First-principles data

F<sub>6</sub>In<sub>2</sub>Ti [C2/m, #12], oxygen-on-fluorine substitution (site 1 of 2), 1-in-18 replacement by PBEsol -> lattice constant a 6.770 Å, lattice constant b 7.302 Å, lattice constant c 6.330 Å, mean distance from the doped site to its nearest neighbour 1.773 Å, change in volume per atom -4.176 %
As<sub>3</sub>Cd<sub>4</sub>Na [R-3m, #166], aluminum-on-cadmium substitution (3-fold site), 1-in-16 replacement by r²SCAN -> lattice constant a 4.472 Å, lattice constant c 33.80 Å, mean distance from the doped site to its 3 nearest neighbours 2.554 Å, change in volume per atom -0.679 %
BaLaSb [I4/mmm, #139] by r²SCAN -> lattice constant a 5.002 Å, lattice constant c 18.53 Å
Ti5GaSb2 [I4/mcm] by r²SCAN -> lattice constant a 10.43 Å, lattice constant c 5.183 Å, density 6.513 g/cm³, mean distance to the nearest neighbour 2.691 Å, shortest distance between two atoms 2.591 Å [measured: a = 10.642, c = 5.327 Å (tetragonal)]